First-principles data

compound; symmetry; case; method; remark; result
H abstraction, Mo((CH3)3CN)2(N(CH3)2)2(ads) → Mo(CH3C(CH2)(CH3)N)((CH3)3CN)(N(CH3)2)2(ads) + H(ads), on Mo(321) with 5.4 Si atoms/nm² preadsorbed; -; in-plane cell area 1.67 nm²; harmonic transition-state theory on RPBE//rev-vdW-DF2; may be too fast, as any rise to the separated fragments isn't counted; log10 of the reaction probability per collision from the gas (300 °C) -23.4
non-crystalline In–Ga–Zn oxide with [In]:[Ga]:[Zn] = 2:1:3; -; "O atom (bonded to 1 In, 1 Ga and 1 Zn; 3.04 Å from the defect) at an O vacancy holding one H (charge -1; as H on metal; the missing O was bonded to 2 In and 2 Zn; nearest metals Zn at 1.5 Å, In at 1.7 Å, Zn at 2.1 Å, In at 2.5 Å and In at 3.5 Å)"; r2SCAN meta-GGA; "such values missed their lab check; a learned potential made the glass; it may ionize in a larger cell; metals trap two of the electrons, and in HSE06 such forms are almost never as stable as charge +1; the sign means little, as η is near 1"; "quadrupole coupling C_Q of ¹⁷O 4.71 MHz; field-gradient asymmetry η 0.92"
amorphous In-Ga mixed oxide with a molar In-to-Ga ratio of 1:5; -; "O atom (neighbours Ga at 1.85 Å (which has 4 O), Ga at 1.85 Å (4 O), Ga at 1.97 Å (5 O); 2.5 Å from the defect) at an O vacancy (charge 0; the missing O was bonded to 3 Ga; nearest metals Ga at 1.5 Å, Ga at 2.0 Å, Ga at 2.1 Å, In at 3.5 Å and Ga at 3.7 Å)"; r2SCAN meta-GGA; "such values missed their lab check; a learned potential made the glass; the sign means little, as η is near 1"; "quadrupole coupling C_Q of ¹⁷O 5.82 MHz; field-gradient asymmetry η 0.92"
Al substituting for Ta at the (11-21) twin boundary in WC-type TaN; -; one solute atom per 0.66 nm²; GGA-PBEsol; not checked against measurements; segregation energy from a substitutional site in bulk TaN (negative if bound) (most stable site) -1.37 eV
non-crystalline In–Ga–Zn oxide with [In]:[Ga]:[Zn] = 3:1:1; -; "O atom (bonded to 1 In and 2 Ga; to 2 In and 2 Ga without the defect; 2.99 Å from the defect) at an O vacancy holding two H (charge 0; as two H on metals; the missing O was bonded to 2 In and 1 Ga; nearest metals In at 1.8 Å, Ga at 2.0 Å, In at 2.9 Å, Zn at 3.1 Å and In at 3.3 Å)"; LAK on r²SCAN geometries; "such values missed their lab check; a learned potential made the glass; includes a lasting rearrangement of the glass"; quadrupole coupling C_Q of ¹⁷O 5.02 MHz
bare Si0.5Ge0.5(100), with buckled dimers (p(2×2)); -; "surface Si atom (bonded to 2 Si and Ge, and to S of the adsorbate; 0.7 Å below the adsorbate-free surface's top heavy atom) beside intact adsorbed EtSH, coverage 0.82 per nm²"; r²SCAN ΔSCF on r²SCAN+rVV10 geometries; "its lab check passed, but had no case like this; one random arrangement of the alloy"; "core-level Si 2p3/2 binding energy (from the vacuum level of the adsorbate-free surface, calibrated to one measured line) 104.69 eV; core-level Si 2p3/2 binding-energy shift (relative to the substrate's own line) 0.48 eV; initial-state part of the Si 2p3/2 shift (relative to the substrate's own line) 0.36 eV; final-state (screening) part of the Si 2p3/2 shift (relative to the substrate's own line) 0.12 eV"
non-crystalline In–Ga–Zn oxide with [In]:[Ga]:[Zn] = 1:3:2; -; "O atom (bonded to 2 Ga and 1 Zn; 2.48 Å from the defect) at an O vacancy holding one H (charge -1; as H on metal; the missing O was bonded to 2 Ga and 1 Zn; nearest metals Ga at 1.5 Å, Ga at 1.7 Å, Zn at 2.3 Å, Ga at 3.2 Å and Ga at 3.3 Å)"; r2SCAN meta-GGA; "not checked against measurements; a learned potential made the glass; metals trap two of the electrons, and in HSE06 such forms are almost never as stable as charge +1; without the cell's charged background, about 0.2 eV higher per unit of positive charge; with the core hole its sign may differ"; "initial-state O 1s binding-energy shift (relative to its element's mean in the defect-free film) 0.18 eV; initial-state O 1s binding-energy shift (relative to the same atom without the defect) -0.27 eV"
diamond-cubic Ge; Fd-3m; interstitial Cr, charge +1, 5 unpaired electrons; PBEsol (partly with r²SCAN force constants) + T-matrix; "not checked against measurements; leaves out scattering by the defect's spin or reorientation; the host's gap nearly or wholly closes in this functional; rough, as an atom is too loosely held to be harmonic; sensitive to a small gap between the defect's levels"; lowest resonant phonon-scattering frequency (sharp or broad, from the scattering phase shifts) 1.2 THz